Computed values

GaSb grown in a hydrogen ambient (10^−1 bar, 700 °C, anion share 0.38) with Zn at a doping level of 10^20.6 cm⁻³ and given a post-growth anneal at 400 °C
functional: VASP (PBEsol)
log10 of the holes per cm³: 20.60